{"formula": "PbSr3Po3Te", "sg": "Pm-3m", "xc": "r2SCAN+rVV10", "net magnetic moment [μB/atom]": 0.0}
{"formula": "Pd13Ni3Te2", "sg": "P321", "xc": "r2SCAN", "remark": "the magnetic order is undecided", "net magnetic moment [μB/atom]": 0.2}
{"formula": "CrMn2SbS6", "sg": "P-1", "xc": "r2SCAN+rVV10", "net magnetic moment [μB/atom]": 0.0}
{"formula": "Sn5AlCa", "sg": "P4/mmm", "xc": "r2SCAN", "net magnetic moment [μB/atom]": 0.0}
{"formula": "In8GeTe14", "sg": "P2221", "xc": "r2SCAN+rVV10", "net magnetic moment [μB/atom]": 0.0}
{"formula": "Al3CrC3", "sg": "R3m", "xc": "PBEsol", "remark": "the magnetic order is undecided", "net magnetic moment [μB/atom]": 0.0}
{"formula": "Sn3HfO5", "sg": "Pcca", "xc": "r2SCAN+rVV10", "net magnetic moment [μB/atom]": 0.0}
{"formula": "Ni7B", "sg": "P4/mbm", "xc": "r2SCAN", "remark": "the magnetic order is undecided", "net magnetic moment [μB/atom]": 0.4}
{"formula": "CaGeP2", "sg": "I-42d", "xc": "r2SCAN+rVV10", "net magnetic moment [μB/atom]": 0.0}
{"formula": "LaPtCu4", "sg": "F-43m", "xc": "r2SCAN", "net magnetic moment [μB/atom]": 0.0}
{"formula": "Ni4LuCs5O10", "sg": "I-4", "xc": "r2SCAN", "net magnetic moment [μB/atom]": 0.0}
{"formula": "SnTiO2", "sg": "Cmc21", "xc": "r2SCAN+U+rVV10", "remark": "the magnetic order is undecided", "net magnetic moment [μB/atom]": 0.0}
{"formula": "Al2FeGe", "sg": "Immm", "xc": "r2SCAN", "net magnetic moment [μB/atom]": 0.0}
{"formula": "V5NbC3", "sg": "C2/m", "xc": "r2SCAN", "net magnetic moment [μB/atom]": 0.0}
{"formula": "Tc7WTa2Zr6C8", "sg": "Pmm2", "xc": "r2SCAN", "net magnetic moment [μB/atom]": 0.0}
{"formula": "Mo3Er", "sg": "P4/nmm", "xc": "r2SCAN", "remark": "4f moments left out", "net magnetic moment [μB/atom]": 0.0}